DFT results

Task: estimate the optB88-vdW//rev-vdW-DF2 result for the reaction Ru(acac)3* + O* → Ru(CH3C(O)CHC(CH2)O)(acac)2* + OH* on Ru(0001) precovered with 5.0 O per nm² (1.59 nm² cell, acac: acetylacetonate) (remark: the same calculation in rev-vdW-DF2 missed its lab check on clean surfaces' barriers; the clean surface's cell may differ in width).
Answer: transition-state destabilization relative to the clean surface, both energies referenced to the gas (positive = less stable) 0.99 eV

Task: estimate the r²SCAN+rVV10//rev-vdW-DF2 result for hydrogen-assisted abstraction MoO₂Cl₂* + H* → MoO₂Cl* + HCl* on Mo(321) precovered with 10.8 H per nm² (1.11 nm² cell) (remark: the same calculation in rev-vdW-DF2 missed its lab check on clean surfaces' barriers; the layer rearranges into a higher form than its reference, and a lower one may exist; only an estimate, as no saddle converged; the clean surface's value is doubtful).
Answer: transition-state destabilization relative to the clean surface, both energies referenced to the gas (positive = less stable) 1.53 eV